CEu2GeIr2 (Immm) | r2SCAN | volume-specific absorption cross-section σ_abs/V of a small sphere in H₂O (400–700 nm): 21 μm²/μm³ | volume-specific absorption cross-section σ_abs/V of a small sphere in H₂O (700–1350 nm): 6.7 μm²/μm³
Fe2GdO5Ra (P4/mmm) | r2SCAN+U | electric field gradient Vzz at Fe: -1.08 ×10²¹ V/m² | EFG asymmetry parameter η at the Fe site: 0.30
Y3FeSn3 (C2/m) | r2SCAN | average Bader charge of Y: 1.56 e | average Bader charge of Fe: -0.32 e | average Bader charge of Sn: -1.45 e
Mg8CuAu2 (C2/m) | r2SCAN | Drude plasma energy ħΩ_p: 6.21 eV | vF,rms: 9.77 ×10⁵ m/s | product of resistivity and mean free path: 13.1 ×10⁻¹⁶ Ω m² | minimum unscreened plasma frequency: 5.34 eV | ħω_p (max): 6.61 eV | product of resistivity and electron mean free path along the most favourable axis: 11.5 ×10⁻¹⁶ Ω m²
AsP2Y3 (I4/mmm) | r2SCAN | lightness (L*): 66 | CIELAB a* (+ red, − green): 2 | CIELAB yellow-blue coordinate b*: 1 | C*: 2
Mg6Pd5In (Immm) | r2SCAN | formation energy per atom: -0.6 eV/atom
strontium lithium nitridoaluminate (P-1) | HSE06 | computed band gap: 4.1 eV [measured: optical gap = 4.7 eV]
K2O9Te4 (P2_1/c) | r2SCAN | effective electron mass m*e (∥ [101]): 1.1 m_e | me*[010]: 1.6 m_e | electron m* at 3° relative to [10−1]: 8.2 m_e
ThNi2P2 (Pnma) | r2SCAN | lightness (L*): 72 | CIELAB a* (+ red, − green): -1 | CIELAB yellow-blue coordinate b*: -2 | C*: 2
AlAu3La4 (Pmm2) | r2SCAN (remark: metallic, and in good metals electrons carry most of the heat) | bulk modulus divided by modulus of rigidity: 4.41 | longitudinal speed of sound: 3.04 km/s | shear wave velocity: 1.27 km/s | mean sound velocity vm: 1.44 km/s | T_Debye: 141 K | κ_min: 0.34 W m-1 K-1
AsPtS (Pca2_1) | r2SCAN | interband ε2 averaged over 800–2500 nm: 24
BrClCu (Cmc2_1) | r2SCAN+rVV10 | energy above the ground-state hull: 5 meV per atom | E_coh: 2.92 eV/atom | D_calc: 4.27 g/cm^3